Computed values

hybrid DFT (HSE06) gives CaSb₂Te₄ [R3̄m] a theoretical Eg^dir of 0.87 eV and a theoretical electronic band gap Eg with SOC included of 0.51 eV.

hybrid DFT (HSE06) gives Ti₂Sc₂O₇ [C2/m] a theoretical Eg^dir of 5.67 eV, a crystallographic density Dx of 3.45 g/cm3 and a formation energy ΔEcp relative to the most competing phases of 0 meV atom⁻¹.

hybrid DFT (HSE06) predicts that ilmenite FeTiO3 [R-3] has a theoretical Eg^dir of 2.44 eV, a crystallographic density Dx of 4.80 g/cm3 and a formation energy ΔEcp relative to the most competing phases of -4 meV atom⁻¹. Experimentally, FeTiO3 (R-3) has a density of 4.7 g/cm³ (ilmenite).

hybrid DFT (HSE06) predicts that InHgCuTe₃ [C222₁] has a theoretical Eg^dir of 0.65 eV and a theoretical electronic band gap Eg with SOC included of 0.39 eV.

hybrid DFT (HSE06) gives Ga₂SrB₂O₇ [Cmcm] a theoretical Eg^dir of 6.11 eV and a theoretical electronic band gap Eg with SOC included of 6.02 eV.

HSE06+D3 gives kesterite-type copper zinc tin sulphide a theoretical Eg^dir of 1.54 eV, a theoretical electronic band gap Eg with SOC included of 1.54 eV, a crystallographic density Dx of 4.71 g/cm3 and a formation energy ΔEcp relative to the most competing phases of -19 meV atom⁻¹. In experiments on it, the density is 4.547 g/cm³ (kesterite, powder, X-ray density, X-ray diffraction).

hybrid DFT (HSE06) predicts that scheelite-type bismuth orthoarsenate has a theoretical Eg^dir of 4.57 eV and a theoretical electronic band gap Eg with SOC included of 3.87 eV.

hybrid DFT (HSE06) gives Pb₂GeS₄ [P2₁/c] a theoretical Eg^dir of 2.95 eV and a theoretical electronic band gap Eg with SOC included of 2.49 eV. When Pb2GeS4 (P21/c) is measured, the band gap is 2.29 eV (α, monoclinic).

hybrid DFT (HSE06) predicts that sulvanite VCu₃S₄ has a theoretical Eg^dir of 2.38 eV.

hybrid DFT (HSE06) gives NbTiSbO₆ [Pna2₁] a theoretical Eg^dir of 3.28 eV and a theoretical electronic band gap Eg with SOC included of 3.15 eV.

HSE06+D3 predicts that Ga₂InAu₃Se₆ [I4̄] has a theoretical Eg^dir of 0.23 eV, a theoretical electronic band gap Eg with SOC included of 0.17 eV, a crystallographic density Dx of 7.45 g/cm3 and a formation energy ΔEcp relative to the most competing phases of 84 meV atom⁻¹.

hybrid DFT (HSE06) predicts that Al₂C₃N₆ [R3̄c] has a theoretical Eg^dir of 4.21 eV.